Within PET-OMAD-S (machine-learned potential), a (101) slab of CaRuP [P4/nmm, no. 129] (10.4 Å film) (remark: doubtful: the cells may differ in a second way, such as a distortion that only some of them made, so their differences needn't come from the stated change) is found to have a surface energy of 1.19 J/m2.
A (311) slab of RhSn2 [Fm-3m, no. 225] (11.4 Å film) was studied in MACE-MPA-0 (machine-learned potential), where its surface energy equals 0.94 J/m2.